Computed values

We ran HSE06 hybrid DFT on orthorhombic SnTi3O8 (space group Immm) and found that its harmonic mean of the directional hole effective masses is 1.901 mₑ and its enthalpy of mixing ΔH_mix from the P42/mnm end members SnO2 and TiO2 is 26.86 meV per atom. When tetragonal Sn2BeMgP4 (space group I-4) is calculated with r2SCAN meta-GGA, the harmonic mean of the directional hole effective masses is 0.281 mₑ, the shear modulus (VRH average) is 39.63 GPa, the Young's modulus E in the Hill approximation is 100.2 GPa, the single-crystal elastic constant C11 is 103.2 GPa, the single-crystal elastic constant C12 is 52.91 GPa and the single-crystal elastic constant C13 is 52.71 GPa. We ran r2SCAN+D3(BJ) on monoclinic In2Te2S3 (space group C2/m) and found that its harmonic mean of the directional hole effective masses is 0.246 mₑ. When tetragonal NiRuTi2Sb2 (space group I-42d) is calculated with TASK, the harmonic mean of the directional hole effective masses is 0.647 mₑ. We ran TASK on half-Heusler PbPtHf and found that its harmonic mean of the directional hole effective masses is 0.186 mₑ. When orthorhombic CdSiAsP (space group I212121) is calculated with vdW-DF2, the harmonic mean of the directional hole effective masses is 0.089 mₑ and the enthalpy of mixing ΔH_mix from the I-42d end members CdSiP2 and CdSiAs2 is 10.47 meV per atom. When monoclinic AuRbK3Br2Cl (space group Pm) is calculated with DFT (PBEsol) (remark: doubtful), the harmonic mean of the directional hole effective masses is 2.035 mₑ. We ran HISS on a sheet of VNICl3 (space group P-1) (2 layers) (remark: doubtful) and found that its harmonic mean of the directional hole effective masses is 1.630 mₑ. When proustite silver orthothioarsenite is calculated with DFT (PBEsol), the harmonic mean of the directional hole effective masses is 0.478 mₑ. We ran DFT (PBEsol) on orthorhombic CdSrRaSb2 (space group Cmc21) and found that its harmonic mean of the directional hole effective masses is 0.178 mₑ, its shear modulus (VRH average) is 19.75 GPa, its Young's modulus E in the Hill approximation is 49.51 GPa, its ν (Hill average) is 0.254 and its speed of sound (longitudinal, polycrystalline) is 3.079 km s⁻¹. We ran r2SCAN meta-GGA on monoclinic Zr2MnIn2S6 (space group C2/m) (remark: not the ground state) and found that its harmonic mean of the directional hole effective masses is 0.347 mₑ and its max. atomic spin moment ms is 4.436 μB. We ran r2SCAN meta-GGA on tetragonal HgAgLiBr4 (space group I-4) and found that its harmonic mean of the directional hole effective masses is 0.931 mₑ, its shear modulus (VRH average) is 4.04 GPa, its Young's modulus E in the Hill approximation is 11.05 GPa, its single-crystal elastic constant C11 is 17.53 GPa, its single-crystal elastic constant C12 is 12.50 GPa and its single-crystal elastic constant C13 is 12.50 GPa. When monoclinic Au4KRbCs6P4 (space group Cm) is calculated with LAK, the harmonic mean of the directional hole effective masses is 1.131 mₑ. We ran PBEsol+D3(BJ)+SOC on AsSeCl (space group P3m1) and found that its harmonic mean of the directional hole effective masses is 0.670 mₑ. When Ga2SiGeO6 (space group P31m) is calculated with DFT (PBEsol), the harmonic mean of the directional hole effective masses is 0.981 mₑ and the enthalpy of mixing ΔH_mix from the P-31m end members GaGeO3 and GaSiO3 is -12.45 meV per atom. We ran DFT-LDA on tetragonal ordered Li2S0.5Se0.5 (space group P4/mmm) and found that its harmonic mean of the directional hole effective masses is 0.662 mₑ. We ran r2SCAN meta-GGA on trigonal Yb6O6SeS2 (space group P-31m) and found that its harmonic mean of the directional hole effective masses is 0.781 mₑ, its median optical transition energy E_med is 8.010 eV and its enthalpy of mixing ΔH_mix from the P-3m1 end members Yb2O2Se and Yb2O2S is 4.885 meV per atom. When orthorhombic AlHg2AgS4 (space group Ama2) is calculated with DFT (PBEsol) (remark: doubtful: the gap is so narrow that the bands may be inverted), the harmonic mean of the directional hole effective masses is 0.184 mₑ. We ran r2SCAN meta-GGA on HgIn2PbI3Cl (space group Cm) and found that its harmonic mean of the directional hole effective masses is 0.563 mₑ and its enthalpy of mixing ΔH_mix from the C2/m end members HgIn2PbCl4 and HgIn2PbI4 is -0.479 meV per atom. We ran DFT (PBEsol) on orthorhombic AuRb3K2O2Te (space group Pmm2) (remark: doubtful) and found that its harmonic mean of the directional hole effective masses is 1.835 mₑ. We ran DFT (PBEsol) on monoclinic Cd4Mg2SeS4Te (space group Cm) and found that its harmonic mean of the directional hole effective masses is 0.440 mₑ and its enthalpy of mixing ΔH_mix from the Cm end members Mg2Cd4Se5Te and Mg2Cd4S5Te is 1.003 meV per atom. When monoclinic Zn2CaCs2SeS3 (space group Cm) is calculated with r2SCAN meta-GGA, the harmonic mean of the directional hole effective masses is 0.791 mₑ, the shear modulus (VRH average) is 18.38 GPa, the Young's modulus E in the Hill approximation is 46.10 GPa, the enthalpy of mixing ΔH_mix from the C2/m end members Cs2CaZn2S4 and Cs2CaZn2Se4 is 0.581 meV per atom, the ν (Hill average) is 0.254 and the speed of sound (longitudinal, polycrystalline) is 3.689 km s⁻¹. When monoclinic CdPSe2S (space group C2/m) is calculated with rVV10 (remark: doubtful), the harmonic mean of the directional hole effective masses is 0.675 mₑ. We ran r2SCAN+D4 on a sheet of BaBi2F12 (space group P-1) (2 layers) (remark: doubtful) and found that its harmonic mean of the directional hole effective masses is 7.672 mₑ. We ran DFT (PBEsol) on Sr2In3GaO8 (space group R-3m) (remark: doubtful) and found that its harmonic mean of the directional hole effective masses is 1.934 mₑ. We ran vdW-DF on cubic IrBaCsH6 (space group F-43m) (remark: doubtful) and found that its harmonic mean of the directional hole effective masses is 7.888 mₑ. When a two-dimensional (2D) nanosheet of m-gallium(II) telluride (1 layer) is calculated with DFT-LDA, the harmonic mean of the directional hole effective masses is 0.335 mₑ. We ran optB88-vdW on CaBiSbO4 (space group C2/m) and found that its harmonic mean of the directional hole effective masses is 2.390 mₑ. When Ba2PdPH (space group P21/m) is calculated with mTASK, the harmonic mean of the directional hole effective masses is 0.435 mₑ. We ran optPBE-vdW on Sn2SeSC2N2F2 (space group Pmn21) (remark: doubtful) and found that its harmonic mean of the directional hole effective masses is 1.527 mₑ. We ran r2SCAN meta-GGA on Zr2HfSiO8 (space group I-4) and found that its harmonic mean of the directional hole effective masses is 2.183 mₑ and its enthalpy of mixing ΔH_mix from the I41/a end members ZrHfO4 and ZrSiO4 is -2.043 meV per atom. We ran r2SCAN+D3(BJ) on monoclinic vanadia (space group P21/c) (remark: doubtful) and found that its harmonic mean of the directional hole effective masses is 2.241 mₑ.